crystal; space group; functional; remark; result
In2GaAlP4; Pc; r²SCAN; -; "ion-clamped dielectric constant 8.83; frequency of the lowest Γ-point optical mode 65 1/cm; frequency of the highest optical mode at the Γ point (LO–TO splitting included) 447 1/cm"
KGa5Sn8O16; I-4; r2SCAN with independent particles and HSE06's gap, where absorption reaches 1 per μm; by direct transitions alone, 0.08 eV above the indirect gap; E(α = 1 μm⁻¹) 3.27 eV